First-principles data

Formula	Space group	Functional	Result	measured
Al2BeSe4	I-4	DFT (PBE)	calculated energy band gap 2.5 eV	-
sodium manganese dioxide	Pnma	r2SCAN+U+rVV10	density ρ 4.18 g/cm3	NaMnO2 (β, Pmmn): density = 4.2 g/cm³